{"formula": "Hg5ZnSeTe5", "sg": "P1, #1", "case": "point defect V_Hg (q = 0) (site 2 of 5), 36-atom cell, from the pure elements", "xc": "DFT-PBEsol", "formation enthalpy [eV]": 1.36}
{"formula": "Sr2AgBi", "sg": "Fm-3m, #225", "case": "point defect V_Sr (q = 0), 32-atom cell, from the pure elements", "xc": "DFT (r2SCAN)", "formation enthalpy [eV]": 2.15}
{"formula": "YZrP2", "sg": "R-3m, #166", "case": "point defect Zr_i (q = 0), 28-atom cell, from the pure elements", "xc": "OFR2", "remark": "doubtful: it includes the strain energy of another functional's geometry", "formation enthalpy [eV]": 4.70}
{"formula": "Ba2CaAu3Sn4", "sg": "P-4m2, #115", "case": "point defect Ca_Ba (q = 0), 30-atom cell, from the pure elements", "xc": "hybrid DFT (HSE06)", "remark": "doubtful: it includes the strain energy of another functional's geometry", "formation enthalpy [eV]": 0.69}
{"formula": "TiPt2SSe5", "sg": "P3m1, #156", "case": "point defect V_Pt (q = 0) (next to 6 Se), 36-atom cell, from the pure elements", "xc": "optPBE-vdW", "remark": "doubtful: it includes the strain energy of another functional's geometry", "formation enthalpy [eV]": 2.74}
{"formula": "TiV3C2Ge2", "sg": "P3m1, #156", "case": "point defect Ge_V (q = 0) (site 2 of 3), 32-atom cell, from the pure elements", "xc": "vdW-DF3-opt1", "remark": "doubtful: it includes the strain energy of another functional's geometry", "formation enthalpy [eV]": 4.52}
{"formula": "ScNi2Au", "sg": "P4/mmm, #123", "case": "point defect Sc_Au (q = 0), 32-atom cell, from the pure elements", "xc": "hybrid DFT (HSE06)", "remark": "doubtful: it includes the strain energy of another functional's geometry", "formation enthalpy [eV]": 1.16}
{"formula": "Fe6SiGe2", "sg": "P31m, #157", "case": "point defect V_Fe (q = 0) (13-fold site), 27-atom cell, from the pure elements", "xc": "DFT (r2SCAN)", "formation enthalpy [eV]": 0.92}
{"formula": "Sc4Ru3Si", "sg": "P4/mmm, #123", "case": "point defect Ru_Si (q = 0), 32-atom cell, from the pure elements", "xc": "hybrid DFT (HSE06)", "remark": "doubtful: it includes the strain energy of another functional's geometry", "formation enthalpy [eV]": 0.55}
{"formula": "Ga7P3As2Sb2", "sg": "Cm", "case": "neutral Ga vacancy (next to 4 Sb), 42-atom cell, from the pure elements", "xc": "DFT-PBEsol", "formation enthalpy [eV]": 0.71}
{"formula": "layered perovskite Rb2NiF4", "case": "point defect V_Rb (q = 0), 28-atom cell, from the pure elements", "xc": "AM05", "remark": "doubtful: it includes the strain energy of another functional's geometry", "formation enthalpy [eV]": 4.12}
{"formula": "SnSi15", "sg": "P3m1, #156", "case": "point defect V_Si (q = 0) (site 9 of 15), 64-atom cell, Si-rich", "xc": "DFT (r2SCAN)", "remark": "doubtful: the cells may differ in a second way, such as a distortion that only some of them made, so their differences needn't come from the stated change", "formation enthalpy [eV]": 3.42}
{"formula": "TiV2MoO10", "sg": "P4, #75", "case": "point defect Vac_V (q = 0), 28-atom cell, from the pure elements", "xc": "DFT (LDA)", "remark": "doubtful: it includes the strain energy of another functional's geometry", "formation enthalpy [eV]": 11.05}
{"formula": "Na2TiGeO5", "sg": "P4/nmm", "case": "neutral Ti-on-Ge antisite, 36-atom cell, from the pure elements", "xc": "DFT (r2SCAN)", "formation enthalpy [eV]": -4.15}
{"formula": "Ba2Mg2Sb2O", "sg": "P6_3/mmc, #194", "case": "point defect V_Sb (q = 0), 42-atom cell, from the pure elements", "xc": "DFT (r2SCAN)", "formation enthalpy [eV]": 3.94}
{"formula": "CaRuPb2O6", "sg": "P2_1/c, #14", "case": "point defect V_Pb (q = 0), 40-atom cell, from the pure elements", "xc": "DFT (r2SCAN)", "remark": "doubtful: it includes the strain energy of another functional's geometry", "formation enthalpy [eV]": 3.10}
{"formula": "Ba2La4Sb3O2", "sg": "I4/mmm, #139", "case": "point defect V_O (q = 0), 33-atom cell, from the pure elements", "xc": "r²SCAN+D3(BJ)", "formation enthalpy [eV]": 6.81}
{"formula": "Hg7SeTe6", "sg": "Cm, #8", "case": "point defect V_Hg (q = 0) (site 3 of 7), 42-atom cell, from the pure elements", "xc": "DFT-PBEsol", "formation enthalpy [eV]": 1.44}
{"formula": "Pb8S5Se3", "sg": "Pm, #6", "case": "point defect V_Pb (q = 0) (site 1 of 8), 32-atom cell, from the pure elements", "xc": "DFT (LDA)", "remark": "doubtful: it includes the strain energy of another functional's geometry", "formation enthalpy [eV]": 2.56}
{"formula": "SrAg9Zn3", "sg": "P-1", "case": "neutral Ag vacancy (14-fold site), 26-atom cell, from the pure elements", "xc": "DFT-PBEsol", "formation enthalpy [eV]": 0.81}
{"formula": "Rb4KI5", "sg": "Immm, #71", "case": "point defect K_i (q = 0), 30-atom cell, from the pure elements", "xc": "r²SCAN-L", "remark": "doubtful: it includes the strain energy of another functional's geometry", "formation enthalpy [eV]": 1.80}
{"formula": "La2TeH4", "sg": "R-3m, #166", "case": "point defect V_La (q = 0), 49-atom cell, from the pure elements", "xc": "hybrid DFT (HSE06)", "remark": "doubtful: it includes the strain energy of another functional's geometry", "formation enthalpy [eV]": 9.59}
{"formula": "Cd3Zn4Te7", "sg": "R3m, #160", "case": "point defect V_Cd (q = 0) (site 3 of 3), 42-atom cell, from the pure elements", "xc": "r²SCAN+SOC", "remark": "doubtful: it includes the strain energy of another functional's geometry", "formation enthalpy [eV]": 2.33}
{"formula": "Ta2Pt9Al", "sg": "P4/mmm", "case": "neutral C interstitial, 24-atom cell, from the pure elements", "xc": "PET-OMAD-S (machine-learned potential)", "formation enthalpy [eV]": 2.41}